| formula | case | method | remark | result |
|---|---|---|---|---|
| α-cristobalite SiO2(101) with 4.9 single silanols per nm² | etch step (*O)2(*S)SiF + HCl(g) → (*O)2SiClF + *SH (HCl breaking the Si-S back bond; S in place of one of the site's O neighbours), 1.63 nm² cell | transition-state theory on HSE06-D3(BJ)//r2SCAN+rVV10 with a ωB97M-V cluster correction | r2SCAN+rVV10 missed its lab check on barriers | log₁₀[r(1 Torr, 25 °C)/s⁻¹] for reaction from the gas phase (r per free site) -16.4; log₁₀[r(1 Torr, 250 °C)/s⁻¹] for reaction from the gas phase (r per free site) -8.2; log₁₀[r(1 Torr, 600 °C)/s⁻¹] for reaction from the gas phase (r per free site) -3.8; log₁₀ of the surface reaction rate constant k (s⁻¹) from the adsorbed state at 25 °C -11.7; log₁₀ of the surface reaction rate constant k (s⁻¹) from the adsorbed state at 250 °C -1.7; log₁₀ of the surface reaction rate constant k (s⁻¹) from the adsorbed state at 600 °C 3.7 |
| Si(111) slab whose topmost Si atoms each carry one H | reaction Si-H* + SiCl4 → Si-SiCl3* + HCl (ligand exchange on a hydrogen-ended surface), cell area 1.15 nm² | transition-state theory on RPBE//r2SCAN+rVV10 | not checked against measurements | log10 of the pseudo-first-order rate constant (s⁻¹) for reaction of a free site with the gas at 1 Torr and 100 °C -42.0; log10 of the pseudo-first-order rate constant (s⁻¹) for reaction of a free site with the gas at 1 Torr and 200 °C -32.6; log10 of the pseudo-first-order rate constant (s⁻¹) for reaction of a free site with the gas at 1 Torr and 300 °C -26.5; log10 of the pseudo-first-order rate constant (s⁻¹) for reaction of a free site with the gas at 1 Torr and 400 °C -22.1 |